Computed values

Compound, Symmetry, System, Functional, Calculated E_gap [eV]
Cs6Tl2Pb3Sn4, P1, -, HSE06, 1.16
Li3Pd3Sc4, No. 123, -, PBE, 0.00
Cu2P4Sr3Zn2, No. 164, -, HSE06, 0.56
Mn2Be4As2Te3, I-4m2, -, HSE06, 1.03
HfMn, Pm-3m, no spin, r2SCAN, 0.00
Ge4Ir4Na3, No. 217, -, r2SCAN, 0.00
Sr2MgTeO6, C2/m, -, HSE06, 4.58
In2Se4Yb, No. 66, -, HSE06, 1.41
H2Lu2SeTe, No. 26, -, rev-vdW-DF2, 1.40
FrCuF3, C2/c, -, HSE06, 4.90
Pd2Ti, No. 181, -, PBE, 0.00
F6InPa, No. 174, -, HSE06, 2.23
K3Li3As2, R-3m, -, HSE06, 1.55
Cs2O6PaU, No. 225, -, HSE06, 3.79
AuF4Li, No. 124, -, DD-r2SCANH with spin-orbit coupling, 7.72
HgZn3, R-3m, -, r2SCAN+rVV10, 0.00